First-principles data

Compound & Case & Functional & Remark & Result \\
\hline
uncharged 180° domain wall in an SnS-type monolayer of GeS & started on a row with an upper metal, two walls per 10 cells & r2SCAN+rVV10 & not checked against measurements; the wall may be at a saddle, and functionals differ widely & wall energy (negative if stripes are preferred) 224.38 meV/Å; wall width (from the steepest gradient between rows) 4.2 Å; peak polar displacement between the walls as a share of the uniform layer's 1.08 \\
uncharged 180° domain wall in an NbOI2-type monolayer of NbOCl2 & started between two pairs of chains, two walls per 2 cells & LDA & not checked against measurements; the wall may be at a saddle, and functionals differ widely & wall energy (negative if stripes are preferred) 0.10 meV/Å; peak polar displacement between the walls as a share of the uniform layer's 0.92 \\
uncharged 180° domain wall in a CuInP2S6-type monolayer of CuInP2S6 & at -2% biaxial strain, started between two rows of mobile ions, two walls per 2 cells & LDA & not checked against measurements; the wall may be at a saddle, and functionals differ widely & wall energy (negative if stripes are preferred) 1.29 meV/Å; peak polar displacement between the walls as a share of the uniform layer's 1 \\